First-principles data

[LAK] Cu₄PbCaO₆ [P2₁/m], superlattice with 2/2 periodicity (remark: doubtful: it includes the strain energy of another functional's geometry): E_f = -1.30 eV/atom
[MACE-MPA-0 (machine-learned potential)] Al₂CuTi₂ [I4mm]: E_f = -0.35 eV/atom